Q: What does GGA-PBEsol give for AuCuNiSr (Pm, no. 6) (1 + 1 superlattice)?
A: The average volume per atom is 20.3 Å³ per atom.

Q: What does SevenNet-l3i5 (machine-learned potential) give for PtPdYb2Sb2 (P-4m2, no. 115) (1 + 1 superlattice)?
A: The average volume per atom is 24.2 Å³ per atom.

Task: estimate the GGA-PBEsol result for GaWNb (I4mm, no. 107).
Answer: average volume per atom 16.0 Å³ per atom

Task: estimate the DFT-LDA result for ordered ZnSe0.5S0.5 (P4/nmm, no. 129) (4 + 4 superlattice).
Answer: average volume per atom 17.0 Å³ per atom